First-principles data

Crystal  System  Method  Remark  Ground-state QTAIM charge of O [e]
bare hexagonal La₂O₃(0001) surface  surface O atom (bonded to H and 3 La; donating an H bond to Cl; 0.4 Å above the adsorbate-free surface's top heavy atom) beside reacted HCl (split into Cl (on La) and H (on O)), at a coverage of 0.83/nm²  r²SCAN on r²SCAN+rVV10 geometries  other products may be lower  -1.40